Compound  Case  Functional  Remark  Result
amorphous multicomponent oxide with In, Ga and Zn cations in a mole ratio of 3:2:1  O atom (bonded to 1 In and 2 Ga at 1.89 to 2.08 Å), no defects, quench #6  HSE06 on r2SCAN geometries  such values missed their lab check; a learned potential made the glass  nuclear quadrupole coupling constant C_Q of ¹⁷O 5.62 MHz
amorphous In-Ga-Zn oxide (In:Ga:Zn = 1:4:1)  Zn atom (neighbours O at 1.90, 2.05, 2.07 and 2.39 Å; H at 1.64 Å; nearest metal Ga at 2.79 Å; 1.64 Å from the defect) at an O vacancy holding one H (charge -1; as H on metal; the missing O was bonded to 3 Ga and 1 Zn; nearest metals Ga at 1.5 Å, Ga at 1.8 Å, Zn at 2.2 Å, Ga at 2.4 Å and Zn at 3.4 Å)  r2SCAN  such values missed their lab check; a learned potential made the glass; it may ionize in a larger cell; metals trap two of the electrons, and in HSE06 such forms are almost never as stable as charge +1  ⁶⁷Zn quadrupolar coupling constant C_Q -21.5 MHz; EFG asymmetry parameter η 0.59
reaction Ni(iPr-amd)2* → Ni(iPr-amd)* + iPr-amd* on Al-terminated Ni2Al3(10-11)  iPr-amd: N,N'-diisopropylacetamidinate  harmonic transition-state theory on optB88-vdW//rev-vdW-DF2  the same calculation in rev-vdW-DF2 missed its lab check on barriers  log₁₀ of the forward rate constant k_f (s⁻¹) at 200 °C 7.6; log₁₀ of the forward rate constant k_f (s⁻¹) at 300 °C 8.7; log₁₀ of the forward rate constant k_f (s⁻¹) at 400 °C 9.4; log10(k_rev/s⁻¹) at 300 °C, per site at unit coverages -4.1; base-10 logarithm of the reactive sticking coefficient at 300 °C 0.0
α-cristobalite SiO2(101) with 4.9 single silanols per nm²  reaction Ga-O-H* + GaMe3 → Ga-O-GaMe2* + CH4 (next cycle's ligand exchange; following O-H* + GaMe3 → O-GaMe2* + CH4 and then O-GaMe2* + H2O → O-GaMe(OH)* + CH4 and then O-GaMe(OH)* + H2O → O-Ga(OH)2* + CH4; the grafted Ga is bonded to one O and one OH of the surface), 1.63 nm² cell  r2SCAN+rVV10  the starting surface has a lower form  net Hirshfeld charge on the reacting H centre at the saddle point 0.06 e; net Hirshfeld charge on the reacting Ga centre at the saddle point 0.45 e; net Hirshfeld charge on the reacting C centre at the saddle point -0.21 e; top of the slab's occupied states referenced to vacuum after the step once any gaseous product has left -6.75 eV; energy of the slab's lowest unoccupied state relative to the vacuum level after reaction and removal of any gas-phase product -1.58 eV
reaction Al(N(CH3)2)* + H* → Al* + HN(CH3)2* on Al-terminated D023-ZrAl3(110)  -  harmonic transition-state theory on r2SCAN+rVV10//rev-vdW-DF2  the same calculation in rev-vdW-DF2 missed its lab check on barriers; the saddle is only one stage's, and another may be higher; DFT didn't follow the whole path  log10(k_f/s⁻¹) at 200 °C, per site at unit coverages -4.1; log10(k_f/s⁻¹) at 300 °C, per site at unit coverages -0.8; log10(k_f/s⁻¹) at 400 °C, per site at unit coverages 1.5; log10(k_rev/s⁻¹) at 300 °C, per site at unit coverages 0.2
a-In-Zn-O (cation ratio In:Zn = 1:2)  Zn atom (bonded to 4 O; 3.53 Å from the defect) at two interstitial H from a split H2 (charge 0; as one H on metal and a hydroxyl; the metals nearest to either H are Zn at 1.6 Å, Zn at 2.4 Å, Zn at 2.4 Å, Zn at 2.5 Å and In at 2.6 Å)  LAK on r2SCAN geometries  such values missed their lab check; a learned potential made the glass  ⁶⁷Zn quadrupolar coupling constant C_Q -26.8 MHz
the aqueous reaction H2O + Si(OH)3(SiH2SiH3) → Si(OH)4 + Si2H6  undissociated molecules at 1 mol/L in pure water, no explicit solvent  DLPNO-CCSD(T)/CBS//B3LYP-D4 plus ωB97M-V/SMD solvation  checked against only a few measurements  ΔG at 25 °C -123.1 kJ/mol
a-Ga-Zn-O (cation ratio Ga:Zn = 1:2)  O atom (bonded to 3 Ga; 3.14 Å from the defect) at an O vacancy holding one H (charge -1; as H on metal; the missing O was bonded to 2 Ga and 1 Zn; nearest metals Zn at 1.8 Å, Ga at 1.9 Å, Ga at 2.1 Å, Zn at 2.7 Å and Ga at 3.4 Å)  r2SCAN  not checked against measurements; a learned potential made the glass; metals trap two of the electrons, and in HSE06 such forms are almost never as stable as charge +1; without the cell's charged background, about 0.2 eV higher per unit of positive charge; with the core hole its sign may differ  ΔE_B(O 1s, initial state) with respect to the pristine-film O average 0.06 eV; initial-state oxygen 1s core-electron binding energy minus that of the same atom without the defect -0.10 eV
β-Si3N4(0001) with 6.0 NH2 and 6.0 NH per nm²  those unreacted N-H bonds that were held in place (15 per cell) around the step Mo(CO)6 → Mo(CO)5* + CO, 1.5 nm² cell  finite-field PBEsol  not checked against measurements; each bond is taken as a local mode  total stretching-mode intensity I_IR before the reaction step (surface-normal field) 172 km/mol
the reactant complex of the gas-phase silylation RuF5 + SiHCl3 → Ru(SiCl3)F4 + HF  quartet  r2SCAN-D4//ωB97X-D3(BJ)  not checked against measurements  H_rel (298 K, separated reactants as zero) -79.0 kJ/mol
a-In-Zn-O (cation ratio In:Zn = 1:3)  O atom (bonded to 2 In and 2 Zn; 3.85 Å from the defect) at an O vacancy (charge +2; the missing O was bonded to 3 In and 1 Zn; nearest metals In at 2.0 Å, Zn at 2.3 Å, In at 2.4 Å, In at 2.7 Å and In at 3.5 Å)  r2SCAN  such values missed their lab check; a learned potential made the glass; includes a lasting rearrangement of the glass  nuclear quadrupole coupling constant C_Q of ¹⁷O 1.61 MHz; EFG asymmetry parameter η 0.71
defect complex V_O + 2 H near the heterointerface of an amorphous SiO2 film on amorphous InGaZnO4  3.1 Å from interface 2 on the amorphous InGaZnO4 side  r2SCAN  one site in one model; not checked against measurements  −ΔE for the capture of 2 free H atoms, E_F at the CBM of a-InGaZnO4 5.75 eV